product complex of the gas-phase ligand exchange Ir(acac)(CO)2 + BCl3 → IrCl(CO)2 + BCl2OC(CH3)(CHC(CH3)(O)), singlet; acac: acetylacetonate by ωB97X-D3(BJ) → Ir-O distance (bond that the reaction breaks) 3.46 Å, Ir-O Mayer bond order (bond that the reaction breaks) 0.00, B-Cl distance (bond that the reaction breaks) 4.11 Å, B-Cl Mayer bond order (bond that the reaction breaks) 0.00, Ir-Cl distance (bond that the reaction forms) 2.33 Å, Ir-Cl Mayer bond order (bond that the reaction forms) 0.71
tetragonal (P42/nmc) Hf0.5Zr0.5O2 with Al on 6.25% of the cation sites and W on 3.12% of the cation sites, stress-free, one quasi-random Zr15Hf14Al2WO64 cell by r²SCAN+rVV10 (remark: the tetragonal cell is distorted, and is tetragonal only on average) → effective coordination number of W 5.3, mean bond length of W 1.890 Å, effective coordination number of O 3.0, mean bond length of O 2.089 Å
reaction CH3N* → CH3* + N* on C49-TiSi2(021) by non-spin-polarized r²SCAN+rVV10//rev-vdW-DF2 (remark: the same calculation in rev-vdW-DF2 missed its lab check; these minima needn't be the lowest) → forward barrier from the local minimum just before the transition state 1.425 eV, reverse barrier from the local minimum just after the transition state 2.338 eV
zincblende zinc selenide, substitutional C impurity at the Se site by r²SCAN with HSE06 band edges → zero phonon line (hole capture at charge -2) 1.29 eV, relaxation energy (hole capture at charge -2) 0.28 eV, mean phonon energy (hole capture at charge -2) 29 meV, lower bound on the Huang Rhys factor (hole capture at charge -2) 9.6, classical barrier to nonradiative capture (hole capture at charge -2) 0.94 eV, emission width at 300 K (hole capture at charge -2) 0.30 eV